DFT results

1. SrAu3Ag2 (P6/mmm): DFT-PBEsol elastic stiffness coefficient c33 175.2 GPa, elastic stiffness coefficient c44 30.32 GPa, free-carrier plasma energy averaged over all directions 5.710 eV, intraband plasma energy for polarisation parallel to the basal plane 4.932 eV, Drude ħω_p (c-axis component) 7.012 eV, bulk resistivity × MFP, directional mean 13.82 10⁻¹⁶ Ω m²
2. CuAu-ordered copper aluminum diselenide: DFT-r2SCAN elastic stiffness coefficient c33 99.02 GPa, elastic stiffness coefficient c44 41.77 GPa, polycrystalline Poisson's ratio ν (Hill average) 0.309, polycrystalline longitudinal elastic wave velocity vl 4.907 km s⁻¹, S-wave velocity of the polycrystalline material 2.580 km s⁻¹, Debye temperature from elastic constants 308.6 K
3. MgLaCuP2 (P3m1, #156): PBEsol+D3(BJ) elastic stiffness coefficient c33 150.9 GPa, elastic stiffness coefficient c44 45.23 GPa, polycrystalline Poisson's ratio ν (Hill average) 0.271, polycrystalline longitudinal elastic wave velocity vl 5.633 km s⁻¹, S-wave velocity of the polycrystalline material 3.158 km s⁻¹, Debye temperature from elastic constants 389.1 K
4. Ta2NiAl3 (R-3m, #166): DFT-HSE06 elastic stiffness coefficient c33 387.8 GPa, elastic stiffness coefficient c44 131.3 GPa, polycrystalline Poisson's ratio ν (Hill average) 0.209, polycrystalline longitudinal elastic wave velocity vl 6.138 km s⁻¹, S-wave velocity of the polycrystalline material 3.725 km s⁻¹, Debye temperature from elastic constants 501.2 K
5. Hf2GaAs3 (P-4m2, #115): DFT-PBEsol elastic stiffness coefficient c33 231.4 GPa, elastic stiffness coefficient c44 50.57 GPa, free-carrier plasma energy averaged over all directions 4.199 eV, intraband plasma energy for polarisation parallel to the basal plane 4.846 eV, Drude ħω_p (c-axis component) 2.436 eV, bulk resistivity × MFP, directional mean 19.00 10⁻¹⁶ Ω m²
6. YAg2Si2 (I4/mmm, #139): DFT-PBEsol elastic stiffness coefficient c33 196.0 GPa, elastic stiffness coefficient c44 72.49 GPa, free-carrier plasma energy averaged over all directions 4.379 eV, intraband plasma energy for polarisation parallel to the basal plane 4.505 eV, Drude ħω_p (c-axis component) 4.117 eV, bulk resistivity × MFP, directional mean 21.19 10⁻¹⁶ Ω m²
7. CaAlIn5 (P4/mmm, #123): DFT-PBEsol elastic stiffness coefficient c33 59.51 GPa, elastic stiffness coefficient c44 13.81 GPa, polycrystalline Poisson's ratio ν (Hill average) 0.357, polycrystalline longitudinal elastic wave velocity vl 3.246 km s⁻¹, S-wave velocity of the polycrystalline material 1.531 km s⁻¹, Debye temperature from elastic constants 175.7 K
8. Lu2Y2GaN5 (R-3m, #166): DFT-PBEsol elastic stiffness coefficient c33 353.0 GPa, elastic stiffness coefficient c44 92.74 GPa, polycrystalline Poisson's ratio ν (Hill average) 0.290, polycrystalline longitudinal elastic wave velocity vl 5.889 km s⁻¹, S-wave velocity of the polycrystalline material 3.204 km s⁻¹, Debye temperature from elastic constants 454.7 K
9. Ba2CaScSb2 (P-4m2, #115): HISS elastic stiffness coefficient c33 24.25 GPa, elastic stiffness coefficient c44 7.41 GPa, polycrystalline Poisson's ratio ν (Hill average) 0.246
10. Ni3AuSn2 (P-3m1, #164): DFT-PBEsol elastic stiffness coefficient c33 238.1 GPa, elastic stiffness coefficient c44 30.39 GPa, free-carrier plasma energy averaged over all directions 5.644 eV, intraband plasma energy for polarisation parallel to the basal plane 6.048 eV, Drude ħω_p (c-axis component) 4.734 eV, bulk resistivity × MFP, directional mean 10.54 10⁻¹⁶ Ω m²
11. AgAu2Al (P63/mmc): DFT-HSE06 elastic stiffness coefficient c33 204.5 GPa, elastic stiffness coefficient c44 32.24 GPa, polycrystalline Poisson's ratio ν (Hill average) 0.354, polycrystalline longitudinal elastic wave velocity vl 3.643 km s⁻¹, S-wave velocity of the polycrystalline material 1.730 km s⁻¹, Debye temperature from elastic constants 221.3 K
12. Y3Si2N3O4 (I-4m2, #119): DFT-PBEsol elastic stiffness coefficient c33 282.8 GPa, elastic stiffness coefficient c44 157.2 GPa, polycrystalline Poisson's ratio ν (Hill average) 0.260, polycrystalline longitudinal elastic wave velocity vl 8.298 km s⁻¹, S-wave velocity of the polycrystalline material 4.725 km s⁻¹, Debye temperature from elastic constants 717.1 K
13. Ti2VAlC2 (P3m1): DFT-PBEsol elastic stiffness coefficient c33 318.2 GPa, elastic stiffness coefficient c44 144.7 GPa, polycrystalline Poisson's ratio ν (Hill average) 0.190, polycrystalline longitudinal elastic wave velocity vl 8.849 km s⁻¹, S-wave velocity of the polycrystalline material 5.474 km s⁻¹, Debye temperature from elastic constants 789.0 K
14. CaRuNiGa2 (I-4m2): DFT-PBEsol elastic stiffness coefficient c33 141.4 GPa, elastic stiffness coefficient c44 37.82 GPa, free-carrier plasma energy averaged over all directions 2.680 eV, intraband plasma energy for polarisation parallel to the basal plane 3.198 eV, bulk resistivity × MFP, directional mean 30.20 10⁻¹⁶ Ω m², (ρλ)_ab 21.72 10⁻¹⁶ Ω m²
15. La4Al2O (I4/mmm, #139): DFT-HSE06 elastic stiffness coefficient c33 72.45 GPa, elastic stiffness coefficient c44 16.90 GPa, polycrystalline Poisson's ratio ν (Hill average) 0.296
16. Zr3PtRh2Zn3 (P-62m): DFT-PBEsol elastic stiffness coefficient c33 174.6 GPa, elastic stiffness coefficient c44 65.52 GPa, polycrystalline Poisson's ratio ν (Hill average) 0.365, polycrystalline longitudinal elastic wave velocity vl 4.795 km s⁻¹, S-wave velocity of the polycrystalline material 2.208 km s⁻¹, Debye temperature from elastic constants 290.4 K